Calculated properties

## Pd solute atom at the [0001]-tilt Σ7 (21-30) symmetric GB in hexagonal close-packed Ru, area per solute atom of 0.61 nm²
r2SCAN results
remark: not checked against measurements; the host has moments that may be an artifact
free-surface segregation energy, ΔE_seg^FS, relative to substitutional solute in bulk Ru, for the lowest-energy site on either fracture surface (negative = segregation favored): -1.48 eV

## reaction Ni(acac)2(g) + 3 O2(g) → Ni(s) + 10 CO(g) + 7 H2(g), acac: acetylacetonate
CCSD(T) with measured sublimation enthalpies results
ΔH_rxn(298 K): -3.90 eV

## bixbyite diindium trioxide (space group Ia-3, no. 206), molybdenum dopant on an indium site neighboring the oxygen self-interstitial, charge state +1, at the In site coordinated by 6 O at 2.13–2.23 Å
r2SCAN results
remark: such values missed their lab check
initial-state shift in O 1s core-electron binding energy (ΔCEBE) from its perfect-crystal value, for a single atom 0.9 Å from the defect center: 0.89 eV
initial-state shift in O 1s core-electron binding energy (ΔCEBE) from its perfect-crystal value, for a single atom 1.9 Å from the defect center: 0.72 eV
initial-state shift in O 1s core-electron binding energy (ΔCEBE) from its perfect-crystal value, for a single atom 2.0 Å from the defect center: 0.55 eV
initial-state shift in O 1s core-electron binding energy (ΔCEBE) from its perfect-crystal value, for a single atom 2.1 Å from the defect center: 1.11 eV
initial-state shift in O 1s core-electron binding energy (ΔCEBE) from its perfect-crystal value, for a single atom 2.4 Å from the defect center: 0.72 eV
initial-state shift in O 1s core-electron binding energy (ΔCEBE) from its perfect-crystal value, for a single atom 2.8 Å from the defect center: 0.74 eV

## one F atom replacing one O atom in amorphous In-Ga-Zn oxide (In:Ga:Zn atomic ratio 3:1:1), O site, originally CN = 3 with r(O–In) = 2.06, 2.06, 2.17 Å, E_C − E_F = 0, w.r.t. ½F2 and ½O2
HSE06 (relaxed in HSE06) results
remark: a learned potential made the glass; not checked against measurements; one site in one model; it settled at another place or with other bonds; includes a lasting rearrangement of the glass
formation energy at charge +1: -1.70 eV